Q: What does r2SCAN give for Ar trapped at a vacancy of Al in NiAl (space group Pm-3m) (Ar next to 8 Ni and 6 Al) (remark: not checked against measurements; the small cell strains the interstitial, raising its energy; the lone vacancy reconstructs, with one Ni atom moved from its own site to a site of Al)?
A: The Eb of interstitial Ar to the vacancy (no ZPE, Eb > 0 for attraction) is 5.54 eV and the Eb of interstitial Ar to the vacancy (with ZPE, Eb > 0 for attraction) is 5.56 eV.